compound	space group	theory	magnetization M [μB per atom]
tetragonal VCoRu₂	P4/mmm, tetragonal	r2SCAN meta-GGA	0.00
Mg2NiAg	P4/mmm	r2SCAN meta-GGA	0.06